First-principles data

| Compound | Case | Functional | Remark | Result |
|---|---|---|---|---|
| initially adsorbate-free p(2×2) buckled-dimer Si0.5Ge0.5(100), bearing 1.6 adsorbed H atoms per nm² | reaction 1/2 H2(g) → H(surface), 1.23 nm² surface cell | RPBE//r²SCAN+rVV10 | r2SCAN+rVV10 missed its lab check on metals; one random arrangement of the alloy | ΔE_r averaged over coverage from 0 to this value -0.54 eV |
| rearranged form of bare C54-TiSi2(001), after adsorbing 7.7 F per nm² | reaction F(g) → F(surface), 1.57 nm² cell | RPBE//r²SCAN+rVV10 | not checked against measurements; a rebuilt layer, which a real surface needn't reach | ΔE_r averaged over coverage from 0 to this value -4.85 eV |
| InP(110) surface carrying 24.5 adsorbed oxygen atoms per nm², with no adsorbates beforehand | reaction O(g) → O(surface), 1.47 nm² surface cell | r²SCAN+rVV10 | this method missed its lab check on metals; a rebuilt layer, which a real surface needn't reach | ΔE_r averaged over coverage from 0 to this value -5.94 eV |
| 4H-polytype SiC(000-1) with a single H on each top C atom, after it has adsorbed 8.1 H per nm² | reaction 1/2 H2(g) → H(surface), 0.98 nm² surface cell | rev-vdW-DF2//r²SCAN+rVV10 | r2SCAN+rVV10 missed its lab check on metals; a rebuilt layer, which a real surface needn't reach; on the hexagonally stacked one of this polytype's two terraces | ΔE_r averaged over coverage from 0 to this value 0.16 eV; average ΔE of reaction over the coverage range from 6.1 per nm² to the present coverage 0.31 eV |
| initially bare (110)-oriented rutile GeO2 after a surface uptake of 0.9 × 10¹⁴ HF/cm² | reaction HF(g) → HF(surface, split or whole), 1.07 nm² surface cell | RPA@PBEsol//r²SCAN+rVV10 | not checked against measurements; sensitive to the slab's thickness | ΔE_r averaged over coverage from 0 to this value -1.72 eV |
| initially clean Ru(10-10) after adsorption of 4.4 I atoms per nm² | reaction I(g) → I(surface), 0.92 nm² surface cell | RPBE//r²SCAN+rVV10 | r2SCAN+rVV10 missed its lab check; r2SCAN+rVV10's magnetism here may be an artefact | ΔE_r averaged over coverage from 0 to this value -2.90 eV |
| initially adsorbate-free hexagonal La2O3(0001) bearing 3.3 adsorbed HBr per nm² | reaction HBr(g) → HBr(surface, split or whole), 1.20 nm² surface cell | RPBE//r²SCAN+rVV10 | not checked against measurements; a rebuilt layer, which a real surface needn't reach | ΔE_r averaged over coverage from 0 to this value -1.64 eV; average ΔE of reaction over the coverage range from 1.7 per nm² to the present coverage -1.89 eV |
| initially bare Al(100), after adsorbing 6.3 Br per nm² | reaction HBr(g) → Br(surface) + 1/2 H2(g), 1.27 nm² cell | RPBE//r²SCAN+rVV10 | r2SCAN+rVV10 missed its lab check; a rebuilt layer, which a real surface needn't reach | ΔE_r averaged over coverage from 0 to this value -1.09 eV |
| initially bare Si(111), with adatoms and rest atoms (2×2), after adsorbing 3.9 HBr per nm² | reaction HBr(g) → HBr(surface, split or whole), 1.53 nm² cell | RPBE//r²SCAN+rVV10 | r2SCAN+rVV10 missed its lab check on metals; a rebuilt layer, which a real surface needn't reach | ΔE_r averaged over coverage from 0 to this value -2.16 eV; average ΔE of reaction over the coverage range from 2.0 per nm² to the present coverage -1.81 eV |
| initially bare TaN(100) in its cubic phase, after Cl-for-N substitution of 5.2 N per nm² at 3 Cl per N | reaction N(surface) + 3/2 Cl2(g) → 3 Cl(surface) + 1/2 N2(g), 0.77 nm² surface cell | r²SCAN+rVV10 | not checked against measurements; a rebuilt layer, which a real surface needn't reach; r2SCAN+rVV10's magnetism here may be an artefact; the slab may be too thin; the starting surface has a lower form | ΔE_r averaged over coverage from 0 to this value -5.23 eV |
| initially bare rutile SnO2(110), after replacing 4.7 O per nm² by S | reaction O(surface) + H2S(g) → S(surface) + H2O(g), 1.29 nm² surface cell | (RPA+rSE)@PBEsol//r²SCAN+rVV10 | not checked against measurements; sensitive to the slab's thickness | ΔE_r averaged over coverage from 0 to this value -0.31 eV |
| initially bare α-Al2O3(1-102), after adsorbing 4.1 HF per nm² | reaction HF(g) → HF(surface, split or whole), 1.22 nm² cell | RPA@PBEsol//r²SCAN+rVV10 | not checked against measurements | ΔE_r averaged over coverage from 0 to this value -2.11 eV |